Computed values

| compound | system | theory | remark | result |
|---|---|---|---|---|
| a-WO3 with 4.1 OH/nm² (W native oxide model) | tricarbonyl(trimethylenemethane)ruthenium adsorbed on a full inhibitor layer of (dimethylamino)trimethylsilane (bound by SiMe3(NMe2) + H* → SiC3H9* + C2H7N; 2.7 per nm²), less one molecule per cell,, lateral cell area: 1.46 nm² | r2SCAN+rVV10 | one patch of a glass that a learned potential made | nearest-neighbor distance from the molecule's H to surface O 2.36 Å; Ru height of the precursor above the pristine layer's top heavy atom 0.9 Å; net Bader charge of the adsorbed molecule -0.01 e |
| a-Al2O3 with an OH site density of 7.2 sites/nm² | tricarbonyl(cycloheptatriene)molybdenum adsorbed on a full inhibitor layer of acetylacetone (enol) (bound by Hacac + OH* → C5H7O2* + H2O; 3.6 per nm²), less one molecule per cell,, lateral cell area: 1.11 nm² | r2SCAN+rVV10 | one patch of a glass that a learned potential made; the slab has a lower form | nearest-neighbor distance from the molecule's H to surface O 2.43 Å; Mo height of the precursor above the pristine layer's top heavy atom 1.6 Å; net Bader charge of the adsorbed molecule -0.01 e |